{"formula": "α-cristobalite SiO₂(101) with 4.9 single Si-OH groups per nm²", "case": "reaction O-AlEt2* + O3 → O-AlEt(CH2CH2-OOOH)* (oxidant's insertion; following O-H* + AlEt3 → O-AlEt2* + C2H6; the grafted Al is bonded to one O and one OH of the surface), 1.63 nm² cell", "xc": "transition-state theory on RPBE//r2SCAN+rVV10", "remark": "not checked against measurements; a higher saddle may lie on the way; a lower path may exist; a spin crossing wasn't calculated; one determinant describes ozone poorly", "log10(rate/s⁻¹) per free site from the gas at 1 Torr, 400 °C": 4.0}